Computed values

formula & symmetry & method & result & experiment \\
\hline
RbSb2O3Br & No. 42 & r²SCAN & crystal density 4.30 g/cm^3; ΔE vs. competing phases 16 meV per atom; cohesive energy 3.80 eV atom⁻¹ & - \\
RaBaF4 & R-3m & r²SCAN & crystal density 5.85 g/cm^3; ΔE vs. competing phases 4 meV per atom & - \\
barium sulfate & No. 63 & GGA-PBE & crystal density 3.69 g/cm^3; ΔE vs. competing phases 12 meV per atom; cohesive energy 5.13 eV atom⁻¹ & BaSO4 (Pnma): cohesive energy 2929 kJ/mol (298 K, enthalpy of atomisation at 298.15 K); BaSO4 (orthorhombic, Pnma): density 4.5 g/cm³ (298 K) \\
Mn2CrBrCl5 & No. 8 & r2SCAN+U+rVV10 & crystal density 3.27 g/cm^3; ΔE vs. competing phases 15 meV per atom & - \\